Computed values

DFT-PBEsol gives a neutral Va_Mn center in Na₂MnSnO₄ in P2/m (32-atom cell, μ_i = μ_i(pure element)) a defect formation energy of -0.02 eV. hybrid DFT (HSE06) gives a neutral Cl interstitial in La4InCl5 in P-1 (30-atom cell, from the pure elements) (remark: doubtful: it includes the strain energy of another functional's geometry) a defect formation energy of -3.25 eV. hybrid DFT (HSE06) predicts that a neutral Sc_Sn center in MgSc₂Sn₂ in P4/mbm (30-atom cell, μ_i = μ_i(pure element)) (remark: doubtful: it includes the strain energy of another functional's geometry) has a defect formation energy of 2.50 eV. DFT-PBEsol predicts that a neutral Oᵢ center in Rb₂ThCl₂I₄ in C2/m (36-atom cell, μ_i = μ_i(pure element)) has a defect formation energy of -1.13 eV. DFT (r2SCAN) gives a neutral N_C center in CoAg₃C₆N₆ in P3̄1m (32-atom cell, μ_i = μ_i(pure element)) a defect formation energy of 0.56 eV. hybrid DFT (HSE06) predicts that a neutral Pd-on-Al antisite (10-fold site) in SrPd4Al8 in C2/m (26-atom cell, from the pure elements) (remark: doubtful: it includes the strain energy of another functional's geometry) has a defect formation energy of -0.40 eV. PET-OMAD-S (machine-learned potential) predicts that a neutral Srᵢ center in SrAg₃Se₃ in R3̄ (28-atom cell, μ_i = μ_i(pure element)) has a defect formation energy of -5.01 eV. hybrid DFT (HSE06) predicts that a neutral Hᵢ center in RbCd₄P₂As in R3̄m (32-atom cell, μ_i = μ_i(pure element)) (remark: doubtful: it includes the strain energy of another functional's geometry) has a defect formation energy of 0.99 eV. DFT-PBEsol predicts that a neutral Ti_Zr center in ZrTi₃N in Pm3̄m (35-atom cell, μ_i = μ_i(pure element)) has a defect formation energy of -0.18 eV. DFT (r2SCAN) gives a neutral Mn_Si center in WMn₂Si in P4/mmm (32-atom cell, μ_i = μ_i(pure element)) a defect formation energy of 0.78 eV. DFT-PBEsol predicts that a neutral Va_Cu center in Y₂NiCuC in P4/mmm (30-atom cell, μ_i = μ_i(pure element)) has a defect formation energy of 0.50 eV. rVV10 gives a neutral Va_Pt center (next to 6 Se) in TiPt₂SSe₅ in P3m1 (36-atom cell, μ_i = μ_i(pure element)) a defect formation energy of 2.89 eV. MACE-MPA-0 (machine-learned potential) gives a neutral Va_In center (site 1 of 4) in In₄Al₂N₅As in Cm (36-atom cell, μ_i = μ_i(pure element)) a defect formation energy of 1.96 eV. PET-OMat-S (machine-learned potential) predicts that a neutral Sc_In center in Sc₄Pd₂AgIn in R3̄m (32-atom cell, μ_i = μ_i(pure element)) has a defect formation energy of 1.53 eV. DFT-PBEsol predicts that a neutral Heᵢ center in ordered IrGa₀.₇₅Al₀.₂₅ in P4/mmm (32-atom cell, μ_i = μ_i(pure element)) has a defect formation energy of 4.78 eV. DFT-PBEsol predicts that a neutral Teᵢ center in ordered Cd₀.₇₅Zn₀.₂₅S₀.₂₅Te₀.₇₅ in R3m (32-atom cell, μ_i = μ_i(pure element)) has a defect formation energy of 1.50 eV. DFT (r2SCAN) predicts that a neutral Ni_Zr center (site 3 of 3) in Zr₅Ni₂ in P1̄ (supercell of 28 atoms, under zirconium-rich conditions) has a defect formation energy of 1.12 eV. WC gives a neutral F vacancy (site 1 of 3) in MgAuF5 in P-1 (28-atom cell, from the pure elements) (remark: doubtful: it includes the strain energy of another functional's geometry) a defect formation energy of 3.33 eV. MACE-MPA-0 (machine-learned potential) predicts that a neutral C_B center in PuB₂C in R3̄m (24-atom cell, μ_i = μ_i(pure element)) has a defect formation energy of 0.40 eV. hybrid DFT (HSE06) gives a neutral Va_O center (site 2 of 5) in PbBAsO₅ in P3₁ (24-atom cell, μ_i = μ_i(pure element)) (remark: doubtful: it includes the strain energy of another functional's geometry) a defect formation energy of 2.53 eV. vdW-DF-C09 gives a neutral Ti interstitial in Ti4P3 in I-43d (28-atom cell, P-rich) (remark: doubtful: it includes the strain energy of another functional's geometry) a defect formation energy of 6.14 eV. DFT-PBEsol predicts that a neutral Va_Ta center in TiTaWRu in P4mm (32-atom cell, μ_i = μ_i(pure element)) has a defect formation energy of 4.45 eV. DFT (LDA) predicts that a neutral Au-on-Al antisite (site 2 of 3) in Sr2MgAu3Al4 in P-4m2 (30-atom cell, from the pure elements) (remark: doubtful: it includes the strain energy of another functional's geometry) has a defect formation energy of 0.59 eV. OFR2 gives a neutral Seᵢ center in Be₂CdZn₂Se₅ in R3m (40-atom cell, μ_i = μ_i(pure element)) (remark: doubtful: it includes the strain energy of another functional's geometry) a defect formation energy of 1.70 eV.